Computed values

BaFe₂O₄ in C2/c, no. 15 / DFT (r2SCAN) / calculated smallest direct gap 2.42 eV
RbLaHf2O6 in Pmc21 / hybrid DFT (HSE06) / calculated smallest direct gap 5.41 eV
BiAsO₄ in I4₁/a, no. 88 / hybrid DFT (HSE06) / calculated smallest direct gap 4.59 eV / calculated band-gap energy (incl. SOC) 3.87 eV / D_calc 7.63 g/cm3 / energy relative to competing phases 17 meV atom⁻¹; vs observed: density 7.64 g/cm³ (tetrarooseveltite, scheelite type, from X-ray cell)
ReAlGe in I4mm, no. 107 / hybrid DFT (HSE06) / calculated smallest direct gap 1.12 eV
TlHgOF in P2₁/m, no. 11 / hybrid DFT (HSE06) / calculated smallest direct gap 1.60 eV
Ag3Au3Sb2S6 in P1 / hybrid DFT (HSE06) / calculated smallest direct gap 2.05 eV
ArW₂Te₄ in P3̄m1, no. 164 / r2SCAN+rVV10 / calculated smallest direct gap 1.12 eV
K₂NaP in P6₃/mmc, no. 194 / LAK / calculated smallest direct gap 1.08 eV
LiHf₂ReO₈ in P2/c, no. 13 / r2SCANh / calculated smallest direct gap 2.94 eV / calculated band-gap energy (incl. SOC) 2.81 eV / D_calc 8.03 g/cm3 / energy relative to competing phases 196 meV atom⁻¹
GeF₂ in P4₁2₁2, no. 92 / hybrid DFT (HSE06) / calculated smallest direct gap 5.61 eV
Cs₂CoO₃ in C2/m, no. 12 / r2SCAN+U / calculated smallest direct gap 1.58 eV
HfZrO4 in I41/a / DFT (PBE) / calculated smallest direct gap 4.38 eV
MgScO₂Cl in P2/m, no. 10 / r2SCAN+U / calculated smallest direct gap 4.71 eV
CuSbF6 in R-3 / hybrid DFT (HSE06) / calculated smallest direct gap 0.79 eV
PdPt₂I₆ in P1̄, no. 2, without spin polarization / r2SCAN+rVV10 / calculated smallest direct gap 0.79 eV
BaCa(CO3)2 in R3m / hybrid DFT (HSE06) / calculated smallest direct gap 5.90 eV
CaZr3Se6Cl2 in R-3m / hybrid DFT (HSE06) / calculated smallest direct gap 1.88 eV
Ga₃SbTe₃ in Cm, no. 8 / hybrid DFT (HSE06) / calculated smallest direct gap 1.05 eV
Tl₂AuTaSe₄ in C2, no. 5 / hybrid DFT (HSE06) / calculated smallest direct gap 2.20 eV
BiZnO₂I in P4mm, no. 99 / hybrid DFT (HSE06) / calculated smallest direct gap 3.31 eV
Te₅O₄F₂₂ in I4/mmm, no. 139 / r2SCAN+rVV10 / calculated smallest direct gap 4.12 eV
Al₂VO₄(PO₄) in I4̄, no. 82 / r2SCAN+U / calculated smallest direct gap 4.13 eV
TlScF₄ in I4/mcm, no. 140 / hybrid DFT (HSE06) / calculated smallest direct gap 5.64 eV
Rb₃KO₂ in P2₁/m, no. 11 / hybrid DFT (HSE06) / calculated smallest direct gap 3.10 eV
tetragonal PdO / hybrid DFT (HSE06) / calculated smallest direct gap 0.90 eV; vs observed: optical gap 0.8 eV (298 K, Kramers-Kronig analysis)
MnPd₂F₇ in P2₁, no. 4 / r2SCAN+U / calculated smallest direct gap 1.61 eV
cubic K₃Sb in Fm3̄m, no. 225 / DFT (r2SCAN) / calculated smallest direct gap 1.33 eV; vs observed: band gap 1.4 eV (cubic, p-type)
WMoCl4F2 in Cm / r2SCAN+rVV10 / calculated smallest direct gap 1.89 eV
Ba₂ThGeO₆ in Fm3̄m, no. 225 / hybrid DFT (HSE06) / calculated smallest direct gap 5.99 eV / calculated band-gap energy (incl. SOC) 5.74 eV / D_calc 7.58 g/cm3 / energy relative to competing phases 146 meV atom⁻¹
Sr₂BN₂Br in R3̄m, no. 166 / hybrid DFT (HSE06) / calculated smallest direct gap 4.03 eV
LiCaF₃ in Cmcm, no. 63 / hybrid DFT (HSE06) / calculated smallest direct gap 10.29 eV
Ba2Hf3O8 in I-4m2 / r2SCANh / calculated smallest direct gap 5.12 eV / calculated band-gap energy (incl. SOC) 4.81 eV / D_calc 8.39 g/cm3 / energy relative to competing phases 43 meV atom⁻¹